When calcium tellurite (CaTeO₃) [P2₁/c] (using the SrTeO₃ cell parameters) is calculated with DFT-r2SCAN, the theoretical band gap is 4.05 eV.